Crystal & Case & Theory & Remark & Result \\
\hline
H3PO4-induced splitting of AlCl2(H2O)-OAl(OH)2(H2O) (Al2O3 model cluster) at its Al–O bond under aqueous conditions & microsolvated by 3 extra waters, 1 mol/L etchant, metal binds the entering ligand first & r2SCAN-D4/SMD//B3LYP-D4 & this method missed its lab check; the metal has fewer neighbors than in many solids, so may react far more easily than its film; the metal may hold too few waters; ωB97M-V's barriers on metals are below measured ones; forms with a further bridge, which can be much lower, were left out & ΔG‡(25 °C, largest rise from reactants or any earlier minimum) 31.9 kJ/mol; log₁₀(k_TST/s⁻¹) per bond (25 °C, [etchant] = 1 M) 7.2 \\
the aqueous cleavage of the Sn-O bond of Sn(CH3)(OH)2-OSn(OH)2CH3 (a cluster model of a tin-oxo resist) by HF2⁻ with NH4⁺ & 3 further explicit waters, etchant at 1 mol/L, its parts already together, a path on which the metal first binds the new group & PBE0-D3(BJ)/SMD//B3LYP-D4 & this method missed its lab check; the metal has fewer neighbors than in many solids, so may react far more easily than its film; the metal may hold too few waters; ωB97M-V's barriers on metals are below measured ones; forms with a further bridge, which can be much lower, were left out & ΔG‡(25 °C, largest rise from reactants or any earlier minimum) 27.8 kJ/mol; log10 of the Eyring rate constant per bond (s⁻¹) at 25 °C and 1 M preassociated etchant 7.9 \\
H2F3⁻-mediated Si–O bond scission in [Si(OH)3–OB(OH)3]⁻ (borosilicate glass cluster model) in water & plus 3 explicit H2O, etchant conc. 1 M, proceeding associatively & r2SCAN-D4/SMD//B3LYP-D4 & this method missed its lab check; continuum solvation is poor at so high a charge & ΔG‡(25 °C, largest rise from reactants or any earlier minimum) 47.5 kJ/mol; log₁₀(k_TST/s⁻¹) per bond (25 °C, [etchant] = 1 M) 4.5 \\
aqueous cleavage of the Si-O bond of SiH(SiH3)2-OH (a cluster model of silicon) by OH⁻ & plus 3 explicit H2O, etchant conc. 1 M, proceeding associatively & DLPNO-CCSD(T)/CBS//B3LYP-D4 plus ωB97M-V/SMD solvation & this method missed its lab check & ΔG‡(25 °C, largest rise from reactants or any earlier minimum) 57.0 kJ/mol; log₁₀(k_TST/s⁻¹) per bond (25 °C, [etchant] = 1 M) 2.8 \\
aqueous-phase Si–Cl bond cleavage by H2O in a Si(SiH3)3–Cl cluster representing silicon after halogen etching & no further explicit waters, etchant at 1 mol/L, direct path with no adduct & ωB97M-V/SMD//B3LYP-D4 & this method missed its lab check & ΔG‡(25 °C, largest rise from reactants or any earlier minimum) 104.5 kJ/mol; common logarithm of the transition-state theory (TST) rate per bond per second in pure water at 25 °C -5.5 \\
cleavage of the Ge-Ge linkage in the Ge cluster model Ge(GeH3)3-GeH3 by aqueous HF together with H3O⁺ & direct mechanism without adduct formation, not the lowest-energy route found, 3 extra explicit waters, 1 mol L⁻¹ pre-associated etchant & r2SCAN-D4/SMD//B3LYP-D4 & this method missed its lab check; ωB97M-V's barriers for Ge and SiGe are far above those from measured etch rates & ΔG‡(25 °C, largest rise from reactants or any earlier minimum) 178.1 kJ/mol \\
aqueous oxidation of the Si-Ge bond of Si(OH)-Ge at a corner of a ten-atom cage cut from silicon and capped with H, as on a (111) face, with Si elsewhere (a cluster model of SiGe) by HO2⁻ & microsolvated by 3 additional H2O, c(etchant) = 1 mol/L, oxidation in multiple steps & r2SCAN-D4/SMD//B3LYP-D4 & this method missed its lab check; ωB97M-V's barriers for Ge and SiGe are far above those from measured etch rates & ΔG‡(25 °C, largest rise from reactants or any earlier minimum) 46.2 kJ/mol; log₁₀(k_TST/s⁻¹) per bond (25 °C, [etchant] = 1 M) 4.7 \\
H3O⁺-assisted Si–O bond cleavage by H3PO4 in the low-k organosilicate cluster model Si(CH3)(OH)2-OSi(OH)3 in aqueous solution & associative mechanism, 3 additional explicit waters, preformed etchant complex at 1 mol/L & ωB97M-V/C-PCM//B3LYP-D4 & this method missed its lab check & ΔG‡(25 °C, largest rise from reactants or any earlier minimum) 79.8 kJ/mol; log10 of the Eyring rate constant per bond (s⁻¹) at 25 °C and 1 M preassociated etchant -1.2 \\
the aqueous cleavage of the Si-C bond of Si(OSiH3)(OH)2-CH3 (a cluster model of a low-k organosilicate) by F⁻ with NH4⁺ & 3 further explicit waters, etchant at 1 mol/L, its parts already together, associative path & ωB97M-V/C-PCM//B3LYP-D4 & this method missed its lab check & ΔG‡(25 °C, largest rise from reactants or any earlier minimum) 163.5 kJ/mol; log10 of the Eyring rate constant per bond (s⁻¹) at 25 °C and 1 M preassociated etchant -15.8 \\
the aqueous cleavage of the Ge-O bond of GeH2(GeH3)-OH (a cluster model of germanium) by acid hydrolysis with H3O⁺ & 3 further explicit waters, etchant at 1 mol/L, associative path & PBE0-D3(BJ)/SMD//B3LYP-D4 & this method missed its lab check; rough, as its top isn't a saddle & ΔG‡(25 °C, largest rise from reactants or any earlier minimum) 28.1 kJ/mol; log₁₀(k_TST/s⁻¹) per bond (25 °C, [etchant] = 1 M) 7.9 \\
Ge–Ge bond cleavage in GeH2(OH)-GeH3 (Ge cluster model) by H2O, assisted by H3PO4, in aqueous solution & direct mechanism with no adduct intermediate, 3 additional explicit waters, etchant concentration 1 mol/L & r2SCAN-D4/SMD//B3LYP-D4 & this method missed its lab check; ωB97M-V's barriers for Ge and SiGe are far above those from measured etch rates & ΔG‡(25 °C, largest rise from reactants or any earlier minimum) 145.4 kJ/mol; log₁₀(k_TST/s⁻¹) per bond (25 °C, [etchant] = 1 M) -12.7 \\
aqueous Si(SiH3)3-H + H2O reaction (Si-H cleavage, Si cluster model) & no further explicit waters, etchant at 1 mol/L, direct path with no adduct & LC-ωPBE-D3(BJ)/SMD//B3LYP-D4 & this method missed its lab check & ΔG‡(25 °C, largest rise from reactants or any earlier minimum) 195.0 kJ/mol; common logarithm of the transition-state theory (TST) rate per bond per second in pure water at 25 °C -21.4 \\
the aqueous cleavage of the Si-N bond of SiF2-NH in the ring SiF2NH(SiH2NH)3 (a cluster model of silicon nitride) by water & 3 further explicit waters, in pure water, associative path & ωB97M-V/SMD//B3LYP-D4 & this method missed its lab check; ωB97M-V's Si-N barriers are far below those from measured etch rates & ΔG‡(25 °C, largest rise from reactants or any earlier minimum) 38.8 kJ/mol; common logarithm of the transition-state theory (TST) rate per bond per second in pure water at 25 °C 6.0 \\
aqueous oxidation of the Si-Si bond of SiH(OSiH3)2-SiH3 (a cluster model of silicon's native oxide) by H2SO5 & 3 additional explicit solvent waters, etchant standard state 1 mol/L, etchant pieces together from the start, non-lowest alternative, multistep oxidation & LC-ωPBE-D3(BJ)/SMD//B3LYP-D4 & this method missed its lab check & ΔG‡(25 °C, largest rise from reactants or any earlier minimum) 119.3 kJ/mol \\
the aqueous cleavage of the Si-Sb bond of Si(OH)3-SbH2 (a cluster model of antimony-doped silicon) by HF & 3 further explicit waters, etchant at 1 mol/L, an alternative to the lowest path found, associative path & PBE0-D3(BJ)/SMD//B3LYP-D4 & this method missed its lab check & ΔG‡(25 °C, largest rise from reactants or any earlier minimum) 54.1 kJ/mol \\
wet H3PO4 etch of the Si-O bond in Si(CH2Cl)(CH3)2-OSiH3, a cluster representing a silylated oxide or low-k film & direct mechanism with no adduct intermediate, 3 additional explicit waters, etchant concentration 1 mol/L & PBE0-D3(BJ)/SMD//B3LYP-D4 & this method missed its lab check & ΔG‡(25 °C, largest rise from reactants or any earlier minimum) 103.1 kJ/mol; log₁₀(k_TST/s⁻¹) per bond (25 °C, [etchant] = 1 M) -5.3 \\
HF2⁻-induced splitting of SiF3-OSiF3 (SiO2 model cluster) at its Si–O bond under aqueous conditions & plus 3 explicit H2O, etchant conc. 1 M, proceeding associatively & ωB97M-V/C-PCM//B3LYP-D4 & this method missed its lab check; rough, as its top isn't a saddle & ΔG‡(25 °C, largest rise from reactants or any earlier minimum) 30.2 kJ/mol; log₁₀(k_TST/s⁻¹) per bond (25 °C, [etchant] = 1 M) 7.5 \\
the aqueous cleavage of the Sn-O bond of Sn(CH3)(OH)2-OSn(OH)2CH3 (a cluster model of a tin-oxo resist) by acetic acid & 3 further explicit waters, etchant at 1 mol/L, a path on which the metal first binds the new group & ωB97M-V/SMD//B3LYP-D4 & this method missed its lab check; rough, as its top isn't a saddle; the metal has fewer neighbors than in many solids, so may react far more easily than its film; the metal may hold too few waters; ωB97M-V's barriers on metals are below measured ones; forms with a further bridge, which can be much lower, were left out & ΔG‡(25 °C, largest rise from reactants or any earlier minimum) 34.1 kJ/mol; log₁₀(k_TST/s⁻¹) per bond (25 °C, [etchant] = 1 M) 6.8 \\
Ge-Ge bond breaking by HF in aqueous germanium etching (cluster model GeH2(GeH3)-GeH3) & 1 M etchant, 6 more waters treated explicitly, direct channel with no intermediate adduct, distinct from the lowest-lying path found & r2SCAN-D4/SMD//B3LYP-D4 & this method missed its lab check; rough, as a constrained structure stands in for a saddle; ωB97M-V's barriers for Ge and SiGe are far above those from measured etch rates & ΔG‡(25 °C, largest rise from reactants or any earlier minimum) 158.6 kJ/mol \\
the aqueous cleavage of the Ge-O bond of Ge(SiH3)3-OH (a cluster model of SiGe) by HF & 3 further explicit waters, etchant at 1 mol/L, direct path with no adduct & ωB97M-V/C-PCM//B3LYP-D4 & this method missed its lab check & ΔG‡(25 °C, largest rise from reactants or any earlier minimum) 78.3 kJ/mol; log₁₀(k_TST/s⁻¹) per bond (25 °C, [etchant] = 1 M) -0.9 \\
the aqueous oxidation of the Si-Si bond of Si(OH)2-Si on an edge of a ten-atom cage cut from silicon and capped with H, as on a (100) face (a cluster model of silicon) by H2SO5 & 3 further explicit waters, etchant at 1 mol/L, its parts already together, multistep oxidation & LC-ωPBE-D3(BJ)/SMD//B3LYP-D4 & this method missed its lab check & ΔG‡(25 °C, largest rise from reactants or any earlier minimum) 95.6 kJ/mol; log10 of the Eyring rate constant per bond (s⁻¹) at 25 °C and 1 M preassociated etchant -4.0 \\
B–O scission by aqueous F⁻ in borosilicate glass modeled as the B(OH)2–OSi(OH)3 cluster & 1 further explicit water, [etchant] = 1 M, associative path, not the lowest found & ωB97M-V/SMD//B3LYP-D4 & this method missed its lab check; with so few waters the barrier may be far off & ΔG‡(25 °C, largest rise from reactants or any earlier minimum) 91.6 kJ/mol \\
H3PO4-facilitated splitting of the Si–N linkage of Si(NH2)3-N(SiH3)2 (a molecular model of silicon nitride) by water in aqueous media & 3 additional explicit water molecules, 1 M etchant, associative pathway, not the lowest path found & r2SCAN-D4/SMD//B3LYP-D4 & this method missed its lab check; ωB97M-V's Si-N barriers are far below those from measured etch rates & ΔG‡(25 °C, largest rise from reactants or any earlier minimum) 60.4 kJ/mol \\
the aqueous oxidation of the Si-Si bond of SiHF2-SiH3 (a cluster model of silicon) by H2O2 with HCl & 3 further explicit waters, etchant at 1 mol/L, its parts already together, multistep oxidation & LC-ωPBE-D3(BJ)/SMD//B3LYP-D4 & this method missed its lab check & ΔG‡(25 °C, largest rise from reactants or any earlier minimum) 93.0 kJ/mol; log10 of the Eyring rate constant per bond (s⁻¹) at 25 °C and 1 M preassociated etchant -3.5 \\
the aqueous cleavage of the Si-N bond of SiF3-N(CH3)SiH3 (a cluster model of SiCN) by F⁻ & 3 further explicit waters, etchant at 1 mol/L, associative path & PBE0-D3(BJ)/SMD//B3LYP-D4 & this method missed its lab check; ωB97M-V's Si-N barriers are far below those from measured etch rates & ΔG‡(25 °C, largest rise from reactants or any earlier minimum) 38.4 kJ/mol; log₁₀(k_TST/s⁻¹) per bond (25 °C, [etchant] = 1 M) 6.1 \\
the aqueous cleavage of the Si-Ge bond of SiH2(GeH3)-GeH3 (a cluster model of SiGe) by OH⁻ & 1 further explicit water, etchant at 1 mol/L, associative path & DLPNO-CCSD(T)/CBS//B3LYP-D4 plus ωB97M-V/SMD solvation & this method missed its lab check; with so few waters the barrier may be far off; ωB97M-V's barriers for Ge and SiGe are far above those from measured etch rates & ΔG‡(25 °C, largest rise from reactants or any earlier minimum) 44.6 kJ/mol; log₁₀(k_TST/s⁻¹) per bond (25 °C, [etchant] = 1 M) 5.0 \\
aqueous-phase reaction of HF2⁻/NH4⁺ with the low-k OSG model cluster Si(CH3)(OH)2–OSi(OH)3 that breaks the Si–O bond & associative mechanism, 3 additional explicit waters, preformed etchant complex at 1 mol/L & PBE0-D3(BJ)/SMD//B3LYP-D4 & this method missed its lab check & ΔG‡(25 °C, largest rise from reactants or any earlier minimum) 59.9 kJ/mol; log10 of the Eyring rate constant per bond (s⁻¹) at 25 °C and 1 M preassociated etchant 2.3 \\
Si-C bond rupture in the SiF3-CH2NH2 model cluster by acid hydrolysis with H3O⁺(aq), representing a pristine or plasma-processed low-k film & plus 3 explicit H2O, etchant conc. 1 M, proceeding associatively & PBE0-D3(BJ)/SMD//B3LYP-D4 & this method missed its lab check & largest free energy barrier at 25 °C measured from the reactants or any preceding on- or off-pathway minimum 124.9 kJ/mol; log₁₀(k_TST/s⁻¹) per bond (25 °C, [etchant] = 1 M) -9.1 \\
aqueous oxidation of the Si-Sb bond of SiH2(OH)-SbH2 (a cluster model of antimony-doped silicon) by H2O2 with HCl & 3 additional explicit water molecules, 1 M preassociated etchant, stepwise oxidation & ωB97M-V/C-PCM//B3LYP-D4 & this method missed its lab check; probably too high, as this functional overestimates saddles with a long O-O bond & ΔG‡(25 °C, largest rise from reactants or any earlier minimum) 95.6 kJ/mol; log10 of the Eyring rate constant per bond (s⁻¹) at 25 °C and 1 M preassociated etchant -4.0 \\
the aqueous cleavage of the Si-H bond of Si(OSiH3)(SiH3)2-H (a cluster model of silicon's native oxide) by NH2O⁻ & 3 further explicit waters, etchant at 1 mol/L, an alternative to the lowest path found, associative path & ωB97M-V/C-PCM//B3LYP-D4 & this method missed its lab check & ΔG‡(25 °C, largest rise from reactants or any earlier minimum) 68.1 kJ/mol \\
NH3-facilitated splitting of the Si–N linkage of Si(NHSiH3)(NH2)2-NHSiH3 (a molecular model of silicon nitride) by water in aqueous media & plus 3 explicit H2O, etchant conc. 1 M, proceeding associatively & ωB97M-V/SMD//B3LYP-D4 & this method missed its lab check; ωB97M-V's Si-N barriers are far below those from measured etch rates & ΔG‡(25 °C, largest rise from reactants or any earlier minimum) 69.7 kJ/mol; log₁₀(k_TST/s⁻¹) per bond (25 °C, [etchant] = 1 M) 0.6; Eyring log(k2/M⁻¹ s⁻¹) per bond at 25 °C and infinite dilution 0.6 \\
Ga–P bond oxidation in Ga(OH)2(H2O)-PH2 (GaP cluster model) by aqueous H2O2 & 1 extra explicit H2O, 1 M etchant, multistep oxidation & ωB97M-V/C-PCM//B3LYP-D4 & this method missed its lab check; B3LYP-D4 and ωB97M-V disagree, so the saddle may be misplaced; probably too high, as this functional overestimates saddles with a long O-O bond; the metal has fewer neighbors than in many solids, so may react far more easily than its film; the metal may hold too few waters; ωB97M-V's barriers on metals are below measured ones & ΔG‡(25 °C, largest rise from reactants or any earlier minimum) 90.8 kJ/mol; log₁₀(k_TST/s⁻¹) per bond (25 °C, [etchant] = 1 M) -3.1 \\